Q: What does r2SCAN+rVV10 give for a polar o-phase (Pca21) HfO2 (001) film with 6 layers of metal ions and vacuum on both sides (polar axis ∥ c, per 1×2 cell of 52 Å²: 2 OH⁻ on the positive face, 2 H⁺ on the negative face, 1 Mg-for-Hf substitutions, 1 O vacancy, with Mg in the surface cation layer at the positive end of the polarization) (remark: not checked against measurements)?
A: The mean effective coordination number of Mg is 4.5, the mean bond length of Mg is 2.021 Å, the mean Bader charge of Mg is 1.69 e, the shortest distance from Mg to O vacancy is 2.30 Å and the mean change in the bond vectors far from the dopants is 0.01 Å.